Simulation summary

Nickel at the platinum position in PtPd6Ag (space group No. 123) (1 out of 4) was studied in DFT-r2SCAN (remark: doubtful: the cells may be in different spin or electronic states, so their differences needn't come from the stated change), where its substitution energy equals -0.14 eV. Within r2SCAN+D3(BJ)-ATM, rhenium at the indium position in corundum-type In2O3 (1 out of 16) is found to have a substitution energy of 2.55 eV. Within DFT-PBEsol, lead at the gallium position (site 1 of 3) in Sr2Ir3AuGa4 (space group No. 21) (1 out of 12) is found to have a substitution energy of 1.47 eV. Within DFT-HSE06, molybdenum at the zirconium position in monoclinic ZrO2 (1 out of 8) (remark: doubtful: it includes the strain energy of another functional's geometry) is found to have a substitution energy of 5.61 eV. Within DFT-r2SCAN, vanadium at the aluminum position in CsCl-type PdAl (1 out of 16) (remark: doubtful) is found to have a substitution energy of 1.40 eV. Oxygen at the nitrogen position in Ti4C3N (space group No. 221) (1 out of 4) was studied in DFT-r2SCAN (remark: doubtful), where its substitution energy equals -2.01 eV. Phosphorus at the selenium position (site 4 of 4) in NbMoS2Se2 (space group No. 6) (1 out of 8) was studied in HSE06+D3(BJ), where its substitution energy equals 1.73 eV. Within DFT-PBEsol, Si substituting for Ga (site 3 of 4) in InGa4N5 (space group Cm) (1 in 12) is found to have a substitution energy of -0.53 eV.